Simulation summary

With r²SCAN, we obtain for hexagonal Mn₂AlB [No. 194] a maximum local magnetic moment of 2.66 μ_B, a magnetisation μ_0M of 0.00 T, an abs((N_↑ − N_↓)/(N_↑ + N_↓)) at E_F of 0.00 % and an E(lowest non-FM order) − E(FM) of -7 meV per magnetic atom.
Calculations on orthorhombic ThMnB₂ [No. 62] with r²SCAN yield a maximum local magnetic moment of 2.60 μ_B, a magnetisation μ_0M of 0.00 T, an abs((N_↑ − N_↓)/(N_↑ + N_↓)) at E_F of 0.00 % and an E(lowest non-FM order) − E(FM) of -116 meV per magnetic atom.